Calculations on Au2CuAgIn8 (I4/mmm) with DFT-PBEsol yield a bulk modulus B of 69 GPa. Calculations on germylrubidium (P2_1/m) with evGW@r2SCAN yield a calculated band-gap energy of 5.1 eV. Calculations on ZnAlBO4 (I-4) (under an applied pressure of 12 GPa) with DFT (LDA) yield a volume of 9 Å^3/atom. With HSE06+D3(BJ), we obtain for SnBiTe3 (R-3) an E_form of -0.2 eV atom⁻¹. Calculations on CaCdZn2S4 (Amm2) with vdW-DF2 yield a directionally averaged hole effective mass (harmonic mean) of 0.406 m0. Calculations on Zr2SSe2Te (Cm) (ε_[010] = -1.5%, uniaxial) with rev-vdW-DF2 yield a mean density of states in a window of roughly ±0.2 eV centred on EF of 0.146 states/eV per atom, a strain-induced change in total energy of 1.802 meV atom⁻¹ and an applied uniaxial stress (σ > 0 for tension) of -1.298 GPa. With Hartree-Fock, we obtain for ordered CdS0.25Se0.75 (Pmn2_1) (remark: without LO-TO splitting) a highest-frequency Γ mode without LO–TO splitting of 260 cm^-1. With EAM (force field), we obtain for WPd2Ag (P4/mmm) ((001) in-plane biaxial strain of -0.75%) a strain-induced change in total energy of 0.713 meV atom⁻¹ and an average in-plane stress (tensile positive) of -0.962 GPa.